Compound & Symmetry & Case & Functional & Remark & Magnetic moment [μB per atom] \\
\hline
ordered FeCo$_2$Si$_{0.75}$Ge$_{0.25}$ & Pm$\bar{3}$m, no. 221 & - & DFT (PBEsol) & - & 1.3 \\
MnPt2Al & P4/mmm & (110) surface, 8.0 Å film & DFT (PBEsol) & not the ground state & 1.0 \\
Ni$_8$Te & I4/mmm, no. 139 & (001) slab, 7.2 Å film & r2SCAN meta-GGA & - & 0.5 \\
monoclinic ReW3MoS9Te & Cm & - & HSEsol & - & 0.1 \\
WFe$_2$Ni & I$\bar{4}$m2, no. 119 & (100) slab, 5.4 Å film & HSE06 hybrid DFT & - & 1.3 \\
HfV & Pm$\bar{3}$m, no. 221 & - & WC & - & 1.0 \\
Fe5Ir7 & Cmmm & - & HSEsol & not the ground state & 1.5 \\
Co$_4$Ni$_3$ & Immm, no. 71 & - & PBEsol+SOC & - & 1.2 \\
DySI & Pmmn & sheet, 1 layer & BEEF-vdW & not the ground state & 1.7 \\
VRuIrGa & F$\bar{4}$3m, no. 216 & (110) slab, 4.2 Å film & vdW-DF-cx & - & 0.0 \\
Ba$_3$ScTi$_2$O$_9$ & P$\bar{3}$m1, no. 164 & - & HSE06 hybrid DFT & doubtful: the cell isn't fully relaxed & 0.1 \\
VZn$_8$ & I4/mmm, no. 139 & - & HSE06 hybrid DFT & - & 0.2 \\
Pr2O2Te & I4/mmm & (101) surface, 3.8 Å film & r2SCAN meta-GGA & - & 0.8 \\
Fe6SiGe2 & P-62m & (10-10) surface, 11.2 Å film & HSE06 hybrid DFT & - & 1.7 \\
PbMn$_2$O$_6$ & P$\bar{3}$1m, no. 162 & (11$\bar{2}$0) slab, 7.4 Å film & HSE12s & not the ground state & 0.4 \\
CoAl$_2$TeO$_8$ & Cmmm, no. 65 & (100) slab, 9.2 Å film & r2SCAN meta-GGA & - & 0.2 \\
Na$_3$CoO$_2$ & P4$_2$/mnm, no. 136 & - & HISS & - & 0.3 \\
RhCo$_2$Al$_3$ & P4/mmm, no. 123 & - & HSE06 hybrid DFT & - & 0.2 \\
silver nickel oxide (AgNiO$_2$) & C2/c, no. 15 & - & r2SCAN meta-GGA & - & 0.2 \\
VPt$_3$S$_4$Se$_4$ & Pm, no. 6 & ultrathin sheet, 1 layer & r2SCAN meta-GGA & - & 0.1 \\
RuCo$_2$Ni$_2$Al$_5$ & Cm, no. 8 & - & HSE06 hybrid DFT & - & 0.2 \\
InCrS$_3$ & Cmc2$_1$, no. 36 & - & HSE12s & - & 0.6 \\
CdNiF4 & - & (010) film, about 10 Å thick ({110} on the underlying tetragonal axes) & r2SCAN meta-GGA & - & 0.3 \\
Ta$_2$WMn & Fm$\bar{3}$m, no. 225 & (110) slab, 6.6 Å film & r2SCAN meta-GGA & doubtful & 0.5 \\
GdCo$_2$B$_2$ & I4/mmm, no. 139 & (101) slab, 9.9 Å film & DFT (PBEsol) & - & 1.4 \\
Ru$_3$Co$_3$Ni$_2$Al$_4$ & P2/m, no. 10 & (100) slab, 6.1 Å film & HISS & - & 0.7 \\
Mn$_3$Ga$_2$Al$_2$ & - & (100) surface slab, about 8 Å thick (on the ordered crystal's own axes), with In for the outermost Al & HSE06 hybrid DFT & - & 1.5 \\
Fe$_2$NiAs & I4/mmm, no. 139 & - & r²SCAN+SOC & - & 1.5 \\
Pt$_5$NiCu$_4$ & P4/mmm, no. 123 & (110) slab, 5.8 Å film & r2SCAN meta-GGA & - & 0.2 \\
VS2 & Cmce & sheet, 4 layers & rev-vdW-DF2 & - & 0.3 \\
Ti$_6$Fe$_2$Co$_3$Ir & I4mm, no. 107 & - & DFT (PBEsol) & - & 0.3 \\
PtFeO$_2$ & - & (11$\bar{2}$0) surface slab, about 8 Å thick (on the ordered crystal's own axes) & BEEF-vdW & - & 0.4 \\